HSE06 predicts that MgZnPBr [Pna21] has an average volume per atom of 29 Å³/atom.
DD-r2SCANH gives normal spinel Mg2TiO4 [Fd-3m] a calculated band gap of 7.7 eV.